First-principles data

F at the Σ5 (310)[001] symmetric tilt grain boundary in fcc Au (one solute atom per 0.54 nm²) was studied in r²SCAN (remark: this method missed its lab check), where its solute segregation energy to the lowest-energy site from a substitutional site in bulk Au (negative if bound) equals -0.25 eV.